DFT-PBEsol run on GdPd2O4 (I4_1/a) finished: cell length a = 5.748 Å, unit-cell edge length c = 10.04 Å
PET-OMat-S (machine-learned potential) run on Ru4Co (R-3m) finished: Voigt–Reuss–Hill shear modulus = 150.0 GPa, aggregate Young's modulus Y (VRH) = 376.3 GPa, C11 = 496.6 GPa, C12 = 159.1 GPa, C13 = 114.9 GPa, C33 = 523.3 GPa
HISS+SOC run on In2Au2Sn (P21/m), (010) surface, 4.7 Å film finished: E_vac − EF = 4.45 eV
hybrid DFT (HSE06) run on RhCu5 (Cmmm) finished: calculated bandgap = 0.00 eV
DFT-PBEsol run on Al5P4As (Cm) finished: polycrystalline longitudinal elastic wave velocity vl = 7.347 km s⁻¹, aggregate shear-wave velocity VS = 4.094 km s⁻¹, Debye temperature ΘD from the average sound velocity = 492.6 K
rMS-RPBEl run on FeCoNiAl (F-43m), neutral Va(Co), supercell size: 32 atoms finished: density of states within about 0.4 eV of the Fermi energy = 0.703 states/eV per atom, spin polarization near EF = -54.59 %, maximum site-projected spin moment = 3.017 μ_B
PBEsol+DMFT run on CoNi2 (Immm) finished: largest long-lived d-shell local moment in the paramagnetic state = 1.186 μ_B, highest instantaneous on-site magnetic moment of the d electrons = 1.718 μ_B
r2SCAN+SOC run on lanthanum(III) sulfide (La2S3) (C2/m) (remark: doubtful: it includes the strain energy of another functional's geometry) finished: formation energy from the elements = -2.42 eV/atom [experiment: La2S3 (phase not stated): formation enthalpy -306.8 kcal/mol (298 K)]
DFT (LDA) run on ruthenium monohydride (RuH) (Fm-3m) finished: density of states within about 0.2 eV of the Fermi energy = 0.571 states/eV per atom, mean Fermi speed = 6.043 10⁵ m/s
r2SCAN+rVV10 run on Ag4HgGe2S7 (Cc), Mn(Ag) (site 2 of 4), 1 in every 8 substituted (remark: doubtful: the moment doesn't fit the electron count, so bands are partly filled on this k-mesh) finished: net magnetic moment of the simulation cell (spin only) = 4.111 μ_B, maximum site-projected spin moment = 4.195 μ_B
WC run on KTlCl2 (Fm-3m), (110) slab, 10.6 Å thick layer (remark: doubtful: it includes the strain energy of another functional's geometry) finished: surface formation energy = 0.23 J m-2
DFT (r2SCAN) run on ZrNiCuAl (F-43m), (110) slab, 6.5 Å thick layer finished: E_vac − EF = 4.09 eV
DFT (r2SCAN) run on SrY3Zn4 (P4/mmm), Ba substituting for Sr, 1 in 4 finished: substitutional energy = 0.52 eV
DFT-PBEsol run on RbGeO6I (P312), neutral Ar(i), 27-atom supercell, elemental reference states finished: formation energy E_f = 1.09 eV
DFT (r2SCAN) run on orthorhombic calcium zirconium oxide (Pnma) finished: density = 4.595 g/cm^3, avg. NN distance rNN = 2.147 Å, cell length a = 5.780 Å, lattice parameter b = 8.022 Å, unit-cell edge length c = 5.589 Å, average distance from Ca to its 8 nearest neighbors = 2.569 Å [experiment: density 4.621 g/cm³ (perovskite type, X-ray cell volume), a = 4.02 Å (perovskite, on the paper's own axes)]
DFT (LDA) run on MgCuSi (P31m), neutral Mg vacancy, 27-atom cell, from the pure elements (remark: doubtful: it includes the strain energy of another functional's geometry) finished: formation energy E_f = 1.37 eV
DFT (r2SCAN) run on Ni2CuAgInSn (Amm2) finished: cell length a = 4.200 Å, lattice parameter b = 5.460 Å, unit-cell edge length c = 9.069 Å, density = 8.341 g/cm^3, avg. NN distance rNN = 2.534 Å, average distance from In to its 6 nearest neighbors = 2.676 Å
DFT (LDA) run on NbS2Br2 (C2/m), atomically thin sheet, 2-layer stack finished: E_vac − E_VBM = 5.78 eV
BEEF-vdW run on Y2PtAl6Ge4 (R-3m), As(Ge) (7-fold site), 1 in every 16 substituted finished: density of states within about 0.4 eV of the Fermi energy = 0.260 states/eV per atom
r2SCAN+D4 run on monoclinic Ba2BiSbO6, (010) slab, 6.0 Å thick layer finished: E_vac − E_VBM = 5.32 eV
hybrid DFT (HSE06) run on BaCu2HfSe4 (I222), (001) slab, 4.2 Å thick layer finished: calculated bandgap = 3.18 eV
MACE-MPA-0 (machine-learned potential) run on Hf10Ga6N (P-31m) finished: wavenumber of the lowest-lying optical phonon at the Brillouin zone centre (negative if imaginary) = 31.83 cm-1
DFT (r2SCAN) run on W3B (Cmcm), neutral Va(B), supercell size: 24 atoms finished: density of states within about 0.4 eV of the Fermi energy = 0.539 states/eV per atom
DFT-PBEsol run on Mg2IrCuO6 (R3), Ni(Cu), 1 in every 4 substituted finished: density of states within about 0.4 eV of the Fermi energy = 0.558 states/eV per atom, spin polarization near EF = -1.58 %, net magnetic moment of the simulation cell (spin only) = 0.606 μ_B, maximum site-projected spin moment = 0.186 μ_B
DFT (r2SCAN) run on ScPt2Zn (P63/mmc), (10-10) surface, 11.1 Å film finished: surface formation energy = 1.98 J m-2
DFT (r2SCAN) run on pyrite platinum pernitride, Y(Pt), 1 in every 8 substituted finished: calculated largest Eg near the Fermi energy = 0.326 eV, calculated electronic gap between occupied and empty levels = 0.000 eV
SOGGA run on Ni6Co8AlRu (I4/mmm) (remark: doubtful: it includes the strain energy of another functional's geometry) finished: formation energy from the elements = -0.02 eV/atom
DFT-PBEsol run on ZrAgZn2 (Fm-3m) (remark: without LO-TO splitting) finished: top zone-centre optical mode = 214 cm-1
DFT (r2SCAN) run on Cu3SbS4 (Pmn2_1), As(Sb), 1 in every 4 substituted finished: cell length a = 7.508 Å, lattice parameter b = 6.511 Å, unit-cell edge length c = 6.233 Å, average distance from the dopant site to its 4 nearest neighbors = 2.276 Å, per-atom volume change ΔV/V0 = -1.585 %
rVV10 run on MgGa2Te4 (R-3m), neutral Te(Mg), supercell size: 28 atoms finished: calculated electronic gap between occupied and empty levels = 0.000 eV
hybrid DFT (HSE06) run on Cd3Zn2Se2Te3 (Cm), In substituting for Cd (next to 4 Se), 1 in 9 finished: calculated largest Eg near the Fermi energy = 0.554 eV, calculated electronic gap between occupied and empty levels = 0.000 eV
DFT-PBEsol run on HfZr5C3O2 (Cm) finished: formation energy from the elements = -1.63 eV/atom